Calculated properties

## clean AlN(0001)-(2×2) surface with Al adatoms, neutral As atom on N's site, cell area 1.00 nm²
r2SCAN+rVV10 results
remark: includes a rearrangement of the surface; its k-points omit Γ, so the gap may be too wide
E_HOMO (vs. vacuum), As in the first subsurface atomic layer: -4.19 eV
lowest unoccupied level of the slab with As in the second atomic layer, relative to vacuum: -3.04 eV
highest occupied level of the slab (with As in the fourth atomic layer, relative to vacuum): -4.40 eV
lowest unoccupied level of the slab (with As in the fourth atomic layer, relative to vacuum): -3.05 eV